First-principles data

r2SCAN+U gives Ba2 Cr2 Cs1 F11 [I4/mmm] a shear modulus of 17 GPa and an E of 45 GPa.
r2SCAN predicts that monoclinic wolframite ScNbO$_4$ has a V/N of 11.6 Å³/atom.
r2SCAN+rVV10 predicts that rock-salt YP [Fm-3m] has a zinc-blende relative energy ΔE$_{ZB}$ of 610 meV atom⁻¹.
HSE06 predicts that Hg1 P2 Sr2 [I4/mmm] has a computed minimum direct band gap of 1.74 eV.
r2SCAN gives PtCu3 [Pm-3m] a B$_0$ of 190 GPa.
HSE06 gives Se4 Te1 Zn5 [I$\bar{4}$m2] a formation energy from the elements of -0.81 eV atom⁻¹.
r2SCAN predicts that Ni1 Si3 Y1 [Cmmm] has a crystallographic density D$_x$ of 4.74 g/cm3, an energy relative to the most stable decomposition products of -12 meV atom⁻¹, a cohesion energy of 5.26 eV atom⁻¹ and a DOS at E$_F$ of 0.25 per eV per atom.
HSE06 gives NaAgS5 [P2/c] a computed energy band gap of 2.29 eV.